PET-OMat-S+D3(BJ) (machine-learned potential) run on TlGeBiI6 (space group P312, no. 149) finished: bulk modulus B = 16 GPa
r2SCAN run on Be2CsI5 (space group C2, no. 5) finished: bulk modulus B = 10 GPa
rVV10 run on C7H5As (space group Pc) finished: bulk modulus B = 9 GPa
rigid-ion Morse (force field) run on TiO2 (space group Fd-3m) finished: bulk modulus B = 92 GPa; vs measured: TiO2 (rutile, P42/mnm): bulk modulus 210.6 GPa (298 K, Reuss value from single-crystal elastic constants)
PET-OMat-S (machine-learned potential) run on TiSiC2 (space group P6_3mc, no. 186) finished: bulk modulus B = 173 GPa
MEAM (force field) run on Ni5Co2Mn (space group Cmmm, no. 65) finished: bulk modulus B = 189 GPa
PBEsol run on MnSrBaO4 (space group I4mm, no. 107) finished: bulk modulus B = 121 GPa
r2SCAN run on In4Ga2As3Sb3 (space group P3m1, no. 156) finished: bulk modulus B = 50 GPa
r2SCAN run on ZnMgBa2N (space group P4/mmm, no. 123) finished: bulk modulus B = 38 GPa
PBEsol run on Mn5Ta4Ti (space group P4/mmm, no. 123) finished: bulk modulus B = 244 GPa
SevenNet-0 (machine-learned potential) run on Mg4CoCu3 (space group P4/mmm) finished: bulk modulus B = 75 GPa
PET-OMat-S (machine-learned potential) run on SnNi2Pd (space group P4/mmm, no. 123) finished: bulk modulus B = 158 GPa
PET-OMAD-S (machine-learned potential) run on Ag6InSn (space group P-6m2) finished: bulk modulus B = 92 GPa
r2SCAN run on PbHg3S4 (space group P-43m) finished: bulk modulus B = 52 GPa
PET-MAD-S 1.6 (machine-learned potential) run on InAuSc2 (space group P4/mmm, no. 123) finished: bulk modulus B = 76 GPa
r2SCAN run on Pt4LaBa (space group F-43m, no. 216) finished: bulk modulus B = 136 GPa